Simulation summary

Formula & Case & Theory & Remark & Shortest bond length Ti-N [Å] & Longest bond length Ti-N [Å] & Shortest bond length Ti-N (to the adsorbate) [Å] & Longest bond length Ti-N (to the adsorbate) [Å] \\
\hline
clean TiN(100) & surface Ti atom (bonded to 5 N, and to 2 N of the adsorbate; 0.2 Å above the adsorbate-free surface's top heavy atom) beside intact adsorbed N2O, at a coverage of 0.86/nm² & r2SCAN+rVV10 & at best metastable, as a reacted form is lower & 2.16 & 2.30 & 1.94 & 2.25 \\